Computed values

4H-SiC, boron-chlorine pair (B(Si)–Cl(C)), 4H polytype, charge +1, spin 1/2, on the hexagonal site of C and the quasi-cubic site of Si, about C1 symmetry, nucleus: Si with 4 C at 1.89 to 1.90 Å and 1 Si at 2.64 Å, 2.64 Å from the atom with the most spin; r2SCAN on HSE06 geometries (remark: the isotropic part lacks core polarization); ²⁹Si a_iso -20.5 MHz; ²⁹Si dipolar hyperfine coupling T (A∥ = a_iso + 2T) -1.18 MHz
Si, bismuth–vacancy pair (Bi(Si)–V(Si)), charge +1, spin 1, about Cs symmetry, nucleus: Si with 4 Si at 2.36 to 2.37 Å, 3.83 Å from the atom with the most spin, mean of 2 alike; DD-PBE0 on HSE06 geometries (remark: the ground state is unsure; the isotropic part lacks core polarization); ²⁹Si a_iso -9.49 MHz; ²⁹Si dipolar hyperfine coupling T (A∥ = a_iso + 2T) -1.97 MHz